With HSE, we obtain for a •Si≡C_3 centre near the polar-face 4H-SiC/SiO₂ interface (0.8 Å into the 4H-SiC from interface 1, the Si face, (0001), of 4H-SiC against SiO2, total charge 0, reaction: Si• + H2O → Si-OH + H) (remark: one path at one site in one model; the released atom ends up bonded, not free; not checked against measurements) an energy of the initial state relative to the neutral dangling bond alone and H2O in the gas of -0.24 eV, an energy of the transition state relative to the neutral dangling bond alone and H2O in the gas of 1.00 eV and an energy of the final state relative to the neutral dangling bond alone and H2O in the gas of -1.65 eV.

Calculations on a Si_3≡Si• defect near the interface of the HfO₂/SiO₂/Si(001) stack (0.6 Å into the Si from interface 4, the lower (001) face of Si against SiO2, total charge 0, reaction: Si• + H2O → Si-OH + H) with r2SCAN+rVV10 (remark: one path at one site in one model; the released atom ends up bonded, not free; not checked against measurements) yield an energy of the initial state relative to the neutral dangling bond alone and H2O in the gas of -0.30 eV, an energy of the transition state relative to the neutral dangling bond alone and H2O in the gas of 0.84 eV and an energy of the final state relative to the neutral dangling bond alone and H2O in the gas of -0.04 eV.

With r²SCAN, we obtain for unsaturated Si bond on an Si atom bonded to one Ge, one O and one Si near the interface of HfO₂/SiO₂ on Si₀.₅Ge₀.₅(001) with the in-plane lattice constant of Si (0.7 Å into the Si0.5Ge0.5 from interface 1, the upper (001) face of Si0.5Ge0.5 against SiO2, total charge 0, reaction: Si• + H2O → Si-OH + H) (remark: one path at one site in one model; the released atom ends up bonded, not free; not checked against measurements) an energy of the initial state relative to the neutral dangling bond alone and H2O in the gas of -1.64 eV and an energy of the transition state relative to the neutral dangling bond alone and H2O in the gas of 0.29 eV.

Calculations on an unsaturated bond on a Si atom bonded to three other Si atoms, close to the interface of HfO₂ on Si(001) (0.6 Å into the Si from interface 1, the upper (001) face of Si against HfO2, total charge 0, reaction: Si• + H2O → Si-OH + H) with LC-ωPBE (remark: one path at one site in one model; the released atom ends up bonded, not free; an end point may not be fully relaxed; not checked against measurements) yield an energy of the initial state relative to the neutral dangling bond alone and H2O in the gas of -0.07 eV and an energy of the final state relative to the neutral dangling bond alone and H2O in the gas of 0.35 eV.